- magnesium tin lead bromide MgSnPbBr6 (P312, trigonal), at 4 GPa: DFT (PBEsol) change in volume -9.335 %
- ordered PbHf0.5Ti0.5O3 (P4/mmm, tetragonal), at 4.5 GPa: DFT (PBEsol) change in volume -2.302 %
- alpha-cristobalite SiO2 (P41212), at 12 GPa: DFT (PBEsol) change in volume -30.38 %
- ruthenium nickel silicide RuNiSi4 (R-3m, rhombohedral), at 10 GPa: DFT (PBEsol) change in volume -5.205 %
- ordered In0.5Al0.5As0.5Sb0.5 (R3m, rhombohedral), at 1 GPa: DFT (PBE) change in volume -1.939 %
- BrFNa (I4/mmm, tetragonal), at 1.5 GPa: DFT-LDA change in volume -3.659 %
- anti-CdI2-type dititanium oxide (P-3m1, trigonal), at 2 GPa: DFT (PBEsol) change in volume -0.996 %
- lanthanum yttrium chromium oxide LaYCr2O6 (R3, rhombohedral), at 5 GPa: DFT (PBE) change in volume -2.981 %
- manganese metagermanate (R3c, rhombohedral), at 7.5 GPa: r2SCAN meta-GGA (remark: not the ground state) change in volume -3.404 %
- WC-type niobium nitride (P-6m2, hexagonal), at 12 GPa: DFT (PBEsol) change in volume -3.263 %
- platinum bismuth telluride Pt8Bi2Te (P4/mmm, tetragonal), at 1.5 GPa: DFT (PBEsol) change in volume -0.848 %
- La2AlRuO6 (P4/mmm), at 3 GPa: DFT-LDA change in volume -1.271 %
- HfZr4O10 (R-3m), at 5 GPa: r2SCAN meta-GGA change in volume -1.834 %
- AgPd3Zn4 (R-3m), at 6 GPa: DFT (PBEsol) change in volume -3.634 %
- lead bismuth vanadium oxide Pb2BiVO6 (P4/mmm, tetragonal), at 2 GPa: DFT (PBEsol) (remark: not the ground state) change in volume -1.563 %
- Al4C2Ge (R3m, rhombohedral), at 12 GPa: DFT-LDA change in volume -10.06 %
- FePt3 (P4/mmm), at 3 GPa: DFT (PBEsol) change in volume -1.105 %
- ordered Ge0.5Sn0.5S (P4mm, tetragonal), at 4 GPa: rev-vdW-DF2 change in volume -10.54 %
- intermetallic BeAl (P-6m2, hexagonal), at 4 GPa: DFT-LDA change in volume -3.695 %
- zirconium molybdenum nitride ZrMo3N4 (P-3m1, trigonal), at 3 GPa: r2SCAN meta-GGA change in volume -0.914 %
- SrAl2TiO6 (R32), at 3 GPa: r2SCAN meta-GGA change in volume -1.679 %
- SrLa2Sn3O9 (P-3m1), at 10 GPa: DFT (PBEsol) change in volume -7.876 %
- GeSc2Se2Te2 (R-3m, rhombohedral), at 3 GPa: PBE+D3(BJ) change in volume -8.765 %
- C9Si3Sn4 (P3m1, trigonal), at 4 GPa: rVV10 change in volume -4.660 %